Simulation summary

LAK on r2SCAN geometries predicts that an In atom (bonded to 6 O; 3.87 Å from the defect) at an O vacancy (charge +2; the missing O was bonded to 1 In, 1 Ga and 2 Zn; nearest metals Zn at 2.1 Å, Zn at 2.3 Å, In at 2.5 Å, Zn at 3.0 Å and Ga at 3.1 Å) in a-InGaZnO4 (cooling rate 3 K/ps) (remark: such values missed their lab check, which had only other elements; a learned potential made the glass; includes a lasting rearrangement of the glass) has a ¹¹⁵In nuclear quadrupole coupling constant (C_Q) of 212 MHz.